First-principles data

At the r²SCAN level, cubic ruthenium monosilicide (RuSi) (Pm$\bar{3}$m) (in compression along [100], other stresses relaxed) shows a tensile modulus at low strain of 481 GPa.
At the r²SCAN level, cubic iron monoaluminide (FeAl) (Pm$\bar{3}$m) (in tension along [111], other stresses relaxed) (remark: a lower, probably false magnetic state was set aside) shows a tensile modulus at low strain of 384 GPa.